rev-vdW-DF2 predicts that the band of the umbrella of CH3 bonded to three Mo (mixed with the antisymmetric deformation of CH3 bonded to three Mo; one mode per cell) at the reacting site after the step NMe2* → NMe* + CH3* (earlier: NMe2 is adsorbed alone) on clean Mo(110) (1.1 nm² supercell) (remark: such values missed their lab check in r2SCAN+rVV10; the product may have lower forms) has a harmonic wavenumber of 1218 cm-1.

GGA-PBEsol predicts that the band of the umbrella of CH3 bonded to Al (2 modes per cell) at the reacting site after the step O-H* + AlMe3 → O-AlMe2* + CH4 on amorphous InGaZnO4 with 6.9 OH per nm² (1.2 nm² cell) (remark: such values missed their lab check in r2SCAN+rVV10; one small patch, and a learned potential made the glass; the product may have lower forms) has a harmonic wavenumber (intensity-weighted mean) of 1135 cm-1.